DFT results

- 4H-CSi, (V<sub>Si</sub> + H<sub>i</sub>) complex, at a hexagonal (h) Si lattice site, total spin moment 1 μB in the 0 charge state and 2 μB in the -1 charge state: HISS (remark: may be a broken-symmetry spin state; the spin is unsure; this method missed its lab check) acceptor ionization energy (-/0) 1.96 eV, transition level ε(-/0) measured down from the CBM 1.72 eV